At the LAK on r2SCAN geometries level, an O atom (bonded to 2 In and 2 Zn; 2.94 Å from the defect) at interstitial H (charge +1; as a hydroxyl; nearest metals Zn at 2.4 Å, Zn at 2.5 Å, Zn at 2.5 Å, In at 2.6 Å and Zn at 2.6 Å) in amorphous In-Zn-O with In:Zn = 1:2 (remark: such values missed their lab check; a learned potential made the glass) shows a quadrupole coupling C_Q of ¹⁷O of 1.87 MHz.
According to r2SCAN, an O atom (bonded to 3 In and 1 Zn at 2.02 to 2.39 Å) in amorphous In-Zn-O with In:Zn = 1:1 (quenched structure 7, no defects) (remark: such values missed their lab check; a learned potential made the glass) has a quadrupole coupling C_Q of ¹⁷O of -2.39 MHz and a field-gradient asymmetry η of 0.18.
According to LAK on r2SCAN geometries, an O atom (of a hydroxyl; neighbours Zn at 2.03 Å (which has 4 O), In at 2.23 Å (5 O), In at 2.24 Å (6 O); H at 0.969 Å; 0.97 Å from the defect) at interstitial H (charge +1; as a hydroxyl; nearest metals Zn at 2.3 Å, In at 2.4 Å, In at 2.6 Å, In at 2.7 Å and In at 3.5 Å) in amorphous multicomponent oxide with In, Ga and Zn cations in a mole ratio of 3:2:1 (remark: such values missed their lab check; a learned potential made the glass) has a quadrupole coupling C_Q of ¹⁷O of -5.76 MHz and a field-gradient asymmetry η of 0.39.
According to HSE06 on r2SCAN geometries, an O atom (bonded to 3 Ga; 3.84 Å from the defect) at an O vacancy (charge 0; the missing O was bonded to 1 Ga and 2 Zn; nearest metals Ga at 1.5 Å, Zn at 1.6 Å, Zn at 2.5 Å, Ga at 3.2 Å and Ga at 3.5 Å) in amorphous Ga-Zn-O with Ga:Zn = 5:1 (remark: such values missed their lab check; a learned potential made the glass) has a quadrupole coupling C_Q of ¹⁷O of 4.25 MHz.
At the r2SCAN level, an O atom (of a hydroxyl; neighbours Zn at 1.96 Å (which has 4 O), Zn at 2.00 Å (5 O), In at 2.29 Å (6 O); H at 1.020 Å; 1.02 Å from the defect) at interstitial H (charge +1; as a hydroxyl; nearest metals Zn at 2.4 Å, Zn at 2.4 Å, Zn at 2.5 Å, In at 2.7 Å and Zn at 2.8 Å) in amorphous multicomponent oxide with In, Ga and Zn cations in a mole ratio of 1:1:2 (remark: such values missed their lab check; a learned potential made the glass; includes a lasting rearrangement of the glass) shows a quadrupole coupling C_Q of ¹⁷O of -3.41 MHz and a field-gradient asymmetry η of 0.72.
According to r2SCAN, an O atom (bonded to 1 In, 1 Ga and 1 Zn at 1.85 to 2.25 Å) in amorphous In-Ga-Zn oxide (In:Ga:Zn = 3:1:1) (defect-free, quenched sample 7) (remark: such values missed their lab check; a learned potential made the glass) has a quadrupole coupling C_Q of ¹⁷O of 2.02 MHz and a field-gradient asymmetry η of 0.35.
According to HSE06 on r2SCAN geometries, an O atom (neighbours Ga at 1.82 Å (which has 4 O), Zn at 1.91 Å (4 O), In at 2.08 Å (4 O); 3.29 Å from the defect) at an O vacancy holding two H (charge 0; as two H on metals; the missing O was bonded to 4 Zn; nearest metals Zn at 1.8 Å, Zn at 2.1 Å, Zn at 2.4 Å, Zn at 2.8 Å and Ga at 3.4 Å) in amorphous In-Ga-Zn oxide (In:Ga:Zn = 1:3:6) (remark: such values missed their lab check; a learned potential made the glass) has a quadrupole coupling C_Q of ¹⁷O of 5.34 MHz and a field-gradient asymmetry η of 0.13.
According to HSE06 on r2SCAN geometries, an O atom (bonded to 2 In and 1 Zn; 2.27 Å from the defect) at interstitial H (charge -1; as a hydroxyl; nearest metals Zn at 2.6 Å, In at 2.6 Å, In at 2.7 Å, In at 2.8 Å and In at 2.8 Å) in amorphous In-Zn-O with In:Zn = 5:1 (remark: such values missed their lab check; a learned potential made the glass; it may ionize in a larger cell; metals trap two of the electrons, and in HSE06 such forms are almost never as stable as charge +1; includes a lasting rearrangement of the glass) has a quadrupole coupling C_Q of ¹⁷O of 2.63 MHz.
According to r2SCAN, an O atom (bonded to 1 Ga and 3 Zn; 2.61 Å from the defect) at interstitial H (charge +1; as a hydroxyl; nearest metals Zn at 2.4 Å, In at 2.7 Å, In at 2.7 Å, In at 2.8 Å and Zn at 2.9 Å) in amorphous multicomponent oxide with In, Ga and Zn cations in a mole ratio of 2:1:2 (remark: such values missed their lab check; a learned potential made the glass; the sign means little, as η is near 1) has a quadrupole coupling C_Q of ¹⁷O of -1.96 MHz and a field-gradient asymmetry η of 0.98.
At the HSE06 on r2SCAN geometries level, an O atom (bonded to 1 In and 2 Ga; 3.70 Å from the defect) at an O vacancy (charge +2; the missing O was bonded to 2 In and 1 Ga; nearest metals Ga at 2.1 Å, In at 2.3 Å, In at 3.2 Å, In at 3.2 Å and Zn at 4.0 Å) in low-density a-InGaZnO₄ model with ρ = 4.75 g·cm⁻³ (remark: such values missed their lab check; a learned potential made the glass; includes a lasting rearrangement of the glass) shows a quadrupole coupling C_Q of ¹⁷O of 3.22 MHz.
According to HSE06 on r2SCAN geometries, an O atom (bonded to 3 In; 3.09 Å from the defect) at an O vacancy holding two H (charge 0; as two H on metals; the missing O was bonded to 2 In, 1 Ga and 1 Zn; nearest metals In at 2.0 Å, In at 2.2 Å, Ga at 2.3 Å, Zn at 2.8 Å and Ga at 3.3 Å) in amorphous In-Ga-Zn oxide (In:Ga:Zn = 3:1:2) (remark: such values missed their lab check; a learned potential made the glass; includes a lasting rearrangement of the glass) has a quadrupole coupling C_Q of ¹⁷O of 4.56 MHz.
At the LAK on r2SCAN geometries level, an O atom (bonded to 4 In; 2.93 Å from the defect) at two interstitial H from a split H2 (charge 0; as one H on metal and a hydroxyl; the metals nearest to either H are In at 1.8 Å, Ga at 2.3 Å, In at 2.7 Å, In at 2.7 Å and In at 2.8 Å) in amorphous In-Ga-O with In:Ga = 1:1 (remark: such values missed their lab check; a learned potential made the glass; the sign means little, as η is near 1) shows a quadrupole coupling C_Q of ¹⁷O of -1.45 MHz.
At the LAK on r2SCAN geometries level, an O atom (bonded to 3 Ga; 2.26 Å from the defect) at interstitial H (charge -1; as a hydroxyl; nearest metals Ga at 2.2 Å, Ga at 2.3 Å, Ga at 2.3 Å, Ga at 2.6 Å and Ga at 2.7 Å) in amorphous In-Ga-O with In:Ga = 1:5 (remark: such values missed their lab check; a learned potential made the glass; metals trap two of the electrons, and in HSE06 such forms are almost never as stable as charge +1; includes a lasting rearrangement of the glass) shows a quadrupole coupling C_Q of ¹⁷O of 4.72 MHz.
At the r2SCAN level, an O atom (bonded to 3 In; 3.65 Å from the defect) at an O vacancy (charge +2; the missing O was bonded to 4 In; nearest metals In at 2.0 Å, In at 2.6 Å, In at 2.6 Å, In at 2.7 Å and In at 3.6 Å) in amorphous In-Ga-Zn oxide (In:Ga:Zn = 4:1:1) (remark: such values missed their lab check; a learned potential made the glass; includes a lasting rearrangement of the glass) shows a quadrupole coupling C_Q of ¹⁷O of 4.24 MHz and a field-gradient asymmetry η of 0.38.
According to HSE06 on r2SCAN geometries, an O atom (bonded to 4 In; 3.07 Å from the defect) at interstitial H (charge -1; as a hydroxyl; nearest metals Zn at 2.4 Å, Zn at 2.5 Å, In at 2.7 Å, In at 2.8 Å and In at 3.0 Å) in amorphous In-Zn-O with In:Zn = 2:1 (remark: such values missed their lab check; a learned potential made the glass; metals trap two of the electrons, and in HSE06 such forms are almost never as stable as charge +1; includes a lasting rearrangement of the glass) has a quadrupole coupling C_Q of ¹⁷O of -1.85 MHz.
According to HSE06 on r2SCAN geometries, an O atom (bonded to 1 In and 2 Ga; to 2 In and 2 Ga without the defect; 3.73 Å from the defect) at an O vacancy (charge +2; the missing O was bonded to 3 In and 1 Ga; nearest metals In at 2.3 Å, In at 2.3 Å, Ga at 2.5 Å, In at 2.9 Å and Ga at 3.6 Å) in amorphous In-Ga-O with In:Ga = 1:2 (remark: such values missed their lab check; a learned potential made the glass; includes a lasting rearrangement of the glass) has a quadrupole coupling C_Q of ¹⁷O of 6.04 MHz.